a-InZnO (In:Zn = 2:1), O atom (bonded to 1 In and 3 Zn; 3.13 Å from the defect) at interstitial H (charge -1; as H on metal; nearest metals Zn at 1.8 Å, In at 1.9 Å, Zn at 2.3 Å, Zn at 2.9 Å and In at 3.5 Å) by LAK on r²SCAN geometries (remark: such values missed their lab check; a learned potential made the glass; usually not the lowest form at this charge) -> ¹⁷O C_Q 1.92 MHz
a-GaZnO (Ga:Zn = 2:1), O atom (bonded to 1 Ga and 2 Zn at 1.82 to 1.91 Å) (the lower in coupling of 2 such), defect-free quenched configuration #4 by r²SCAN with semicore states (remark: such values missed their lab check; a learned potential made the glass) -> ¹⁷O C_Q 4.64 MHz
amorphous 3:2:1 indium-gallium-zinc oxide, O atom (bonded to 1 In, 1 Ga and 1 Zn; 3.84 Å from the defect) at interstitial H (charge +1; as a hydroxyl; nearest metals Ga at 2.2 Å, Ga at 2.4 Å, Zn at 2.5 Å, In at 3.0 Å and In at 3.0 Å) by HSE06 on r²SCAN geometries (remark: such values missed their lab check; a learned potential made the glass) -> ¹⁷O C_Q 4.59 MHz
a-InGaO (In:Ga = 2:1), O atom (bonded to 2 In and 2 Ga; 2.89 Å from the defect) at an O vacancy holding two H (charge +2; as one H on metal and a hydroxyl; the missing O was bonded to 1 In and 2 Ga; nearest metals Ga at 1.8 Å, Ga at 2.0 Å, In at 2.6 Å, In at 3.3 Å and In at 3.3 Å) by LAK on r²SCAN geometries (remark: such values missed their lab check; a learned potential made the glass; includes a lasting rearrangement of the glass) -> ¹⁷O C_Q -2.64 MHz